Simulation summary

compound, symmetry, case, functional, remark, result
V2MnO4, Fd-3m, -, DFT-PBEsol, not the ground state; without LO-TO splitting, highest phonon wavenumber at q = 0 (without LO–TO splitting) 626 cm⁻¹
spinel ZnGa2O4, Fd-3m, +3% uniaxial strain along [110], DFT-r2SCAN, -, strain energy 6.586 meV per atom; σ_uniaxial (tensile > 0) 6.758 GPa
TaZrB4, P6/mmm, superlattice with a 1 + 1 repeat, r2SCAN+rVV10, -, density of states N(E) averaged over approximately EF ± 0.4 eV 0.221 states/eV per atom
AlInNi2Pt2Ti2, P-4m2, -, DFT-PBEsol, -, density of states N(E) averaged over approximately EF ± 0.2 eV 0.795 states/eV per atom